Calculated properties

[r2SCAN with half a core hole] amorphous InGaZnO4, O atom (neighbours Ga at 1.86 Å (which has 5 O), In at 2.02 Å (6 O), In at 2.11 Å (6 O)), defect-free, quenched sample 6, 1 eV broadening, energy scale calibrated to ZnO's measured peak (remark: not checked against measurements; a learned potential made the glass): peak cross-section of the O K-edge absorption (1st of 3 peaks) = 0.61 Mb, peak cross-section of the O K-edge absorption (2nd of 3 peaks) = 1.20 Mb, peak cross-section of the O K-edge absorption (3rd of 3 peaks) = 0.41 Mb